First-principles data

Calculations on magnesium on the zirconium site complexed with titanium on the zirconium site in monoclinic zirconia (P2$_{1}$/c) (charge -1, spin 1/2, about C1 symmetry, nucleus: Zr with 7 O at 2.06 to 2.26 Å, 2.26 Å from the atom with the most spin) with HSE06 (remark: this charge is never the stable one; the isotropic part lacks core polarization) yield an axial hyperfine parameter b of ⁹¹Zr (defined by A∥ = a + 2b) of 0.41 MHz.

With HSE06, we obtain for carbon on the oxygen site complexed with strontium on the hafnium site in ordered Hf$_{0.5}$Zr$_{0.5}$O$_{2}$ (Pc) (polar orthorhombic phase, Hf and Zr in alternate (001) planes, charge +1, spin 1/2, on the O site with 2 Hf and 2 Zr at a mean 2.19 Å, about C1 symmetry, nucleus: Zr with 6 O at 2.03 to 2.31 Å and 1 C at 2.28 Å, 2.28 Å from the atom with the most spin) (remark: this charge is never the stable one; the isotropic part lacks core polarization) an axial hyperfine parameter b of ⁹¹Zr (defined by A∥ = a + 2b) of -12.3 MHz.

With r2SCAN on HSE06 geometries, we obtain for an oxygen vacancy complexed with an oxygen vacancy in zircon-type ZrSiO$_{4}$ (charge +1, spin 1/2, about C2v symmetry, nucleus: Zr with 6 O at 2.11 to 2.23 Å, 2.95 Å from the atom with the most spin) (remark: hardly checked against measurements for such a metal; the orbital term is left out, and may be large; the isotropic part lacks core polarization; in a test radical the isotropic part was over 25% off the all-electron value) an axial hyperfine parameter b of ⁹¹Zr (defined by A∥ = a + 2b) of -4.02 MHz.

With HSE06, we obtain for zirconium on the yttrium site complexed with zirconium on the yttrium site in cubic yttrium oxide (charge -1, spin 1/2, on the Y site with 6 O at a mean 2.28 Å and the Y site with 6 O at a mean 2.28 Å, about C1 symmetry, nucleus: Zr with 6 O at 2.16 to 2.26 Å, part of the defect and with the most spin) (remark: hardly checked against measurements for such a metal; the orbital term is left out, and may be large; the isotropic part lacks core polarization) an axial hyperfine parameter b of ⁹¹Zr (defined by A∥ = a + 2b) of -10.6 MHz.

With r2SCAN on HSE06 geometries, we obtain for zirconium on the hafnium site complexed with interstitial oxygen in m-hafnium oxide (charge +1, spin 1/2, about C1 symmetry, nucleus: Zr with 8 O at 2.10 to 2.29 Å, part of the defect, 2.18 Å from the atom with the most spin) (remark: this charge is never the stable one; the isotropic part lacks core polarization; in a test radical the isotropic part was over 25% off the all-electron value) an axial hyperfine parameter b of ⁹¹Zr (defined by A∥ = a + 2b) of -0.29 MHz.

With DD-PBE0 on HSE06 geometries, we obtain for titanium on the aluminum site complexed with zirconium on the aluminum site in AlN (aluminum nitride) (charge -1, spin 1/2, about Cs symmetry, nucleus: Zr with 5 N at 2.09 to 2.59 Å, part of the defect and with the most spin) (remark: hardly checked against measurements for such a metal; the ground state is unsure; the orbital term is left out, and may be large; the isotropic part lacks core polarization) an axial hyperfine parameter b of ⁹¹Zr (defined by A∥ = a + 2b) of 5.87 MHz.

Calculations on C on O's site next to Zr on Al's site in alpha-Al2O3 (R-3c) (charge 0, spin 1/2, about C1 symmetry, nucleus: Zr with 5 O at 2.00 to 2.18 Å and 1 C at 2.04 Å, part of the defect, 2.04 Å from the atom with the most spin) with HSE06 (remark: the isotropic part lacks core polarization) yield an axial hyperfine parameter b of ⁹¹Zr (defined by A∥ = a + 2b) of -24.0 MHz.